{"formula": "AuCaInMg", "sg": "C2/m", "case": "(1 1 0) surface, film thickness 12.4 Å", "xc": "PBEsol+D3(BJ)", "workfunction [eV]": 3.88}
{"formula": "CaGa4", "sg": "I4/mmm", "case": "(1 0 0) surface, film thickness 6.5 Å", "xc": "DFT (LDA)", "calculated energy gap [eV]": 0.00}
{"formula": "Ni4Si", "sg": "I4/m", "xc": "PBEsol+DMFT", "maximum PM-phase persistent d-shell moment [μ_B]": 0.119, "largest equal-time local magnetic moment of any d shell [μ_B]": 0.999, "quasiparticle mass enhancement factor m*/m_b": 1.534}
{"formula": "Nb2Mo2S5Se3", "sg": "P1", "xc": "rMS-RPBEl", "near-Fermi-level density of states (DOS, window half-width ≈ 0.4 eV) [states/eV per atom]": 0.545}
{"formula": "GaHf2Ni2", "sg": "P4/mbm", "case": "(1 0 0) surface, film thickness 10.3 Å", "xc": "DFT (r2SCAN)", "near-Fermi-level density of states (DOS, window half-width ≈ 0.2 eV) [states/eV per atom]": 0.777}
{"formula": "Ba3NiO4", "sg": "R-3c", "case": "Cl substituting for O (next to 6 Ba), 1 in 16", "xc": "DFT (r2SCAN)", "remark": "doubtful: the run may have ended in a false, metastable or unconverged electronic or spin state", "maximum local spin moment [μ_B]": 1.367}
{"formula": "Ba3HfMnO9Ti", "sg": "P3m1", "xc": "rMS-RPBEl", "remark": "doubtful", "CBM effective mass [m_e]": 0.82}
{"formula": "perovskite BaO3Sn", "case": "barium-site titanium, 1 out of 7", "measured": "undoped BaO3Sn (perovskite, Pm-3m): band gap 3.1 eV", "xc": "DD-r2SCANH", "remark": "doubtful: the moment doesn't fit the electron count, so bands are partly filled on this k-mesh", "calculated widest gap in the density of states around E_F [eV]": 2.669, "calculated HOMO-LUMO gap [eV]": 0.000, "cell spin magnetic moment [μ_B]": 1.75, "maximum local spin moment [μ_B]": 1.177}